Computed values

PbB2ZrS6 (space group R-3) by r²SCAN => mean electronic relative permittivity 7.856, long-wavelength refractive index (mean over directions) 2.803
BeMgZn2Te4 (space group No. 111) by PBEsol+U+D3(BJ)-ATM => mean electronic relative permittivity 7.656, long-wavelength refractive index (mean over directions) 2.767, birefringence (extraordinary less ordinary index) 0.000
HgZn3Te4 (space group No. 215) by r²SCAN (remark: doubtful: two programs disagree under PBEsol) => mean electronic relative permittivity 8.971, long-wavelength refractive index (mean over directions) 2.995
lithium zinc phosphate (space group No. 82), -1% uniaxial strain along [100] by r2SCAN+D3(BJ)-ATM => mean electronic relative permittivity 2.598, long-wavelength refractive index (mean over directions) 1.612
CsRbHCl (space group No. 160) by GGA-PBEsol => mean electronic relative permittivity 2.707, long-wavelength refractive index (mean over directions) 1.645, birefringence (extraordinary less ordinary index) 0.004
Si2SO3 (space group No. 5) by GGA-PBEsol => mean electronic relative permittivity 2.905, long-wavelength refractive index (mean over directions) 1.704
LiTaPtZn (space group F-43m) by GGA-PBEsol (remark: doubtful) => mean electronic relative permittivity 21.57, long-wavelength refractive index (mean over directions) 4.645
rock-salt quicklime (space group No. 225) by GGA-PBEsol => mean electronic relative permittivity 3.855, long-wavelength refractive index (mean over directions) 1.963, birefringence (extraordinary less ordinary index) 0.000 [measured: electronic permittivity = 3.28 (square of refractive index), refractive index = 1.838 (free lime in clinker)]
K2GeSeTe (space group No. 11) by GGA-PBEsol (remark: doubtful) => mean electronic relative permittivity 6.766, long-wavelength refractive index (mean over directions) 2.601
YGaO2Se (space group No. 99) by GGA-PBEsol (remark: doubtful) => mean electronic relative permittivity 5.691, long-wavelength refractive index (mean over directions) 2.386
Ba5AsP7 (space group No. 8) by r²SCAN (remark: doubtful) => mean electronic relative permittivity 8.564, long-wavelength refractive index (mean over directions) 2.926
Si2S3O (space group C2) by GGA-PBEsol => mean electronic relative permittivity 4.584, long-wavelength refractive index (mean over directions) 2.141
SrAl2Ge2O8 (space group No. 147) by r²SCAN => mean electronic relative permittivity 2.632, long-wavelength refractive index (mean over directions) 1.622, birefringence (extraordinary less ordinary index) 0.001
HfTi2GeO8 (space group No. 35) by GAM => mean electronic relative permittivity 6.137, long-wavelength refractive index (mean over directions) 2.477
anti-K2NiF4-type Ca4Bi2O, +4.5% shear strain between [100] and [001] by PBEsol+D3(BJ) (remark: doubtful) => mean electronic relative permittivity 12.97, long-wavelength refractive index (mean over directions) 3.601
RbKAuP (space group No. 40) by r²SCAN (remark: doubtful) => mean electronic relative permittivity 5.953, long-wavelength refractive index (mean over directions) 2.440